Simulation summary

Q: What does r²SCAN give for HfS₂ (P3̄m1)?
A: The shear modulus μ is 21 GPa and the Young modulus is 49 GPa.

Q: What does r²SCAN give for AcAsS (P4mm)?
A: The shear modulus μ is 39 GPa and the Young modulus is 98 GPa.

Task: estimate the r²SCAN result for BaGeC (Immm).
Answer: shear modulus μ 33 GPa and Young modulus 81 GPa

Q: What does r2SCAN+rVV10 give for MgBe3Te4 (Pmn21)?
A: The shear modulus μ is 29 GPa and the Young modulus is 75 GPa.

Task: estimate the r2SCAN+U result for CuVO4 (P-1).
Answer: shear modulus μ 68 GPa and Young modulus 170 GPa

Q: What does r²SCAN give for YCo₃Ga₂ (Cmmm)?
A: The shear modulus μ is 69 GPa and the Young modulus is 174 GPa.

Q: What does r²SCAN give for MgTe (Fm-3m)?
A: The shear modulus μ is 34 GPa and the Young modulus is 83 GPa.

Task: estimate the r²SCAN result for Ru₄GaAl₄Ge (P4mm).
Answer: shear modulus μ 117 GPa and Young modulus 293 GPa

Task: estimate the r²SCAN result for LiAl₂AsS₂ (Cmc2₁).
Answer: shear modulus μ 28 GPa and Young modulus 71 GPa

Q: What does r²SCAN give for Ru₅Al₃ (Im3̄m)?
A: The shear modulus μ is 118 GPa and the Young modulus is 303 GPa.

Q: What does r²SCAN give for RhSnF₇ (Imma)?
A: The shear modulus μ is 20 GPa and the Young modulus is 50 GPa.

Q: What does r2SCAN+rVV10 give for Nd₄Te₃ (I4̄3d)?
A: The shear modulus μ is 37 GPa and the Young modulus is 95 GPa.

Task: estimate the r²SCAN result for La₈Gd₈Al₁₆O₄₇ (Pm).
Answer: shear modulus μ 119 GPa and Young modulus 295 GPa

Task: estimate the r²SCAN result for Ta₂WZn₂ (I4/mmm).
Answer: shear modulus μ 36 GPa and Young modulus 102 GPa

Q: What does r2SCAN+U+rVV10 give for CuV₂O₆ (Pbcn)?
A: The shear modulus μ is 33 GPa and the Young modulus is 92 GPa.

Task: estimate the r2SCAN+rVV10 result for zircon-type LuVO₄.
Answer: shear modulus μ 59 GPa and Young modulus 157 GPa